DFT results

According to PBEsol, a random distribution of interstitial oxygen in Rh (rhodium) (space group No. 225) (defect-to-lattice-site ratio 5.8:100) has a ρ_calc of 12.2 g cm⁻³ and a volume dilatation referred to a perfect lattice of as many sites (uncertain by no less than 0.5 percentage points) of 4.8 %.
According to r2SCAN+rVV10, polar Pca2₁ ZrO2 containing Sc on 6.25% of cation sites together with compensating O-site vacancies on 1.56% of O sites ((111) film, εxx = εyy = -3%, single SQS cell (Zr30Sc2O63)) has a mass density ρ of 6.074 g cm⁻³ and an effective frequency of the polar lattice vibrations of 316 cm^-1.
According to r2SCAN+rVV10, charge-compensated Sc-doped tetragonal Hf0.5Zr0.5O2 (P42/nmc) with Sc on 12.5% of cation sites and vacancies on 3.12% of O sites (coherent with the (001) plane of the polar phase at -2% biaxial strain, in its own most stable orientation, one SQS supercell (Hf14Zr14Sc4O62)) has a mass density ρ of 7.884 g cm⁻³ and an effective frequency of the polar lattice vibrations of 227 cm^-1.
According to r2SCAN+rVV10, polar orthorhombic (Pca21) HfO2 with Sc on 12.5% of the cation sites and compensating vacancies on 3.12% of the O sites ((111) film at +2% biaxial strain, one quasi-random Hf28Sc4O62 cell) has a mass density ρ of 9.480 g cm⁻³ and an effective frequency of the polar lattice vibrations of 284 cm^-1.
At the r2SCAN+rVV10 level, wurtzite ZnO:La with 8.33% cation-site substitution and 4.17% of cation sites vacant for charge compensation (zero stress, one Zn42La4O48 special quasirandom structure (SQS)) shows a mass density ρ of 5.844 g cm⁻³, an effective frequency of polar phonons polarized perpendicular to c of 298 cm^-1 and an effective frequency of polar phonons polarized along c of 343 cm^-1.
At the r2SCAN+rVV10 level, wurtzite Al0.67Sc0.33N with Si on 8.33% of the cation sites and C on 8.33% of the anion sites (stress-free, one quasi-random Al28Sc16Si4C4N44 cell) shows a mass density ρ of 3.399 g cm⁻³, an effective frequency of polar phonons polarized perpendicular to c of 615 cm^-1 and an effective frequency of polar phonons polarized along c of 474 cm^-1.
According to PBEsol, randomly placed Al vacancies in Al3Sc (space group Pm-3m) (2.9 per 100 lattice sites, or 4% of the Al sites) has a ρ_calc of 3.03 g cm⁻³ and a volume dilatation referred to a perfect lattice of as many sites (uncertain by no less than 0.5 percentage points) of -0.5 %.
According to r2SCAN+rVV10, silicon and tin co-doped HfO2, monoclinic P21/c polymorph, 3.12% and 3.12% of cation sites respectively (zero stress, one Hf30SiSnO64 special quasirandom structure (SQS)) has a mass density ρ of 9.899 g cm⁻³ and an effective frequency of the polar lattice vibrations of 345 cm^-1.
According to r2SCAN+rVV10, polar orthorhombic HfO2 with both Sn substitution (6.25% of cation sites) and uncompensated O-site vacancies (3.12% of O sites) (zero stress, one Hf30Sn2O62 special quasirandom structure (SQS)) has a mass density ρ of 10.281 g cm⁻³ and an effective frequency of the polar lattice vibrations of 302 cm^-1.
According to r2SCAN+rVV10, monoclinic Hf0.5Zr0.5O2 (P21/c) alloyed with Sn at 6.25% of the metal sites (coherent with the (001) plane of the polar phase at +2% biaxial strain, in its own most stable orientation, one SQS supercell (Hf15Zr15Sn2O64)) has a mass density ρ of 7.901 g cm⁻³ and an effective frequency of the polar lattice vibrations of 344 cm^-1.
According to r2SCAN+rVV10, polar orthorhombic (Pca21) HfO2 with Ca on 3.12% of the cation sites and Nb on 6.25% of the cation sites (stress-free, one quasi-random Hf29Nb2CaO64 cell) has a mass density ρ of 10.067 g cm⁻³ and an effective frequency of the polar lattice vibrations of 307 cm^-1.
At the r2SCAN level, amorphous Ti35Si22N43 (remark: not checked against measurements; a learned potential made the glass) shows a density of 4.00 g/cm³ and a rough bulk modulus of 170 GPa.
According to r2SCAN+rVV10, HfO2 in the tetragonal P42/nmc phase with 12.5% cerium substitution on the cation sublattice (coherent with the (111) plane of the polar phase at 0% biaxial strain, in its own most stable orientation, one SQS supercell (Hf28Ce4O64)) (remark: the tetragonal cell is distorted, and is tetragonal only on average) has a mass density ρ of 10.041 g cm⁻³ and an effective frequency of the polar lattice vibrations of 271 cm^-1.
At the RPBE on rescaled r2SCAN cells level, amorphous TaC (without spin) (remark: not checked against measurements; a learned potential made the glass) shows a material density of 12.85 g cm⁻³.
At the rev-vdW-DF2 level, solid Al2(dmae)2Cl4 (molecular solid, space group: P21/c, formula units per primitive cell: 2, packing: hypothetical, from the Ga analog) shows a ρ_calc of 1.501 g cm⁻³, a cell edge length parallel to the unique axis of 10.190 Å and a wavenumber of the softest optical mode at Γ of 22 cm^-1.
At the r2SCAN+rVV10 level, charge-compensated Gd-doped tetragonal ZrO2 (P42/nmc) with Gd on 6.25% of cation sites and vacancies on 1.56% of O sites (coherent with the (001) plane of the polar phase at +2% biaxial strain, in its own most stable orientation, one SQS supercell (Zr30Gd2O63)) (remark: the tetragonal cell is distorted, and is tetragonal only on average) shows a mass density ρ of 5.925 g cm⁻³ and an effective frequency of the polar lattice vibrations of 231 cm^-1.
According to PBEsol, antisite disorder in Al3Nb (space group I4/mmm) (D022 structure, long-range order parameter 0.89, where 1 is ordered and 0 random) has a ρ_calc of 4.54 g cm⁻³ and a volume dilatation referred to a perfect lattice of as many sites (uncertain by no less than 0.5 percentage points) of 1.3 %.
At the PBEsol level, a random distribution of interstitial oxygen in RuSi (ruthenium monosilicide) (space group No. 221) (defect-to-lattice-site ratio 11.8:100) (remark: many defects may have changed form on relaxing; a cell changed shape, which a film might not allow) shows a ρ_calc of 8.03 g cm⁻³ and a volume dilatation referred to a perfect lattice of as many sites (uncertain by no less than 0.5 percentage points) of 11.1 %.
According to r2SCAN+rVV10, monoclinic Hf0.5Zr0.5O2, space group P21/c, doped with aluminum (12.5% of cation sites) and containing 3.12% compensating oxygen vacancies (coherent with the (001) plane of the polar phase at 0% biaxial strain, in its own most stable orientation, one SQS supercell (Hf14Zr14Al4O62)) has a mass density ρ of 7.508 g cm⁻³ and an effective frequency of the polar lattice vibrations of 347 cm^-1.
According to r2SCAN+rVV10, polar Pca2₁ ZrO2 containing Lu on 6.25% of cation sites together with compensating O-site vacancies on 1.56% of O sites ((001) film, εxx = εyy = -2%, single SQS cell (Zr30Lu2O63)) has a mass density ρ of 6.393 g cm⁻³ and an effective frequency of the polar lattice vibrations of 316 cm^-1.
According to r2SCAN+rVV10, polar Pca2₁ ZrO2 containing Ca on 3.12% of cation sites together with compensating O-site vacancies on 1.56% of O sites (zero stress, one Zr31CaO63 special quasirandom structure (SQS)) has a mass density ρ of 5.904 g cm⁻³ and an effective frequency of the polar lattice vibrations of 302 cm^-1.
According to r2SCAN+rVV10, Ge-doped polar orthorhombic ZrO2 (Pca2₁) with Ge on 6.25% of cation sites ((001) film, εxx = εyy = -2%, single SQS cell (Zr30Ge2O64)) has a mass density ρ of 6.159 g cm⁻³ and an effective frequency of the polar lattice vibrations of 312 cm^-1.
According to rev-vdW-DF2, solid Ru(C5H3BrI)(C5H5) (C5H3BrI has SMILES Brc1c[cH-]cc1I) (molecular crystal, space group P212121, 4 formula units per primitive cell, hypothetical packing copied from the Fe analogue) has a ρ_calc of 2.717 g cm⁻³, a smallest lattice constant of 9.860 Å, a second largest of the lattice parameters a, b and c of 10.120 Å, a longest lattice parameter of 10.682 Å and a wavenumber of the softest optical mode at Γ of 31 cm^-1.
According to r2SCAN+rVV10, polar Pca2₁ Hf0.5Zr0.5O2 containing Co on 9.38% of cation sites together with compensating O-site vacancies on 4.69% of O sites (zero stress, one Zr15Hf14Co3O61 special quasirandom structure (SQS)) has a mass density ρ of 7.843 g cm⁻³ and an effective frequency of the polar lattice vibrations of 284 cm^-1.